NpY₃Na₄Se₈ (space group R-3m) by r2SCAN+rVV10 → mean electron effective mass 0.56 electron masses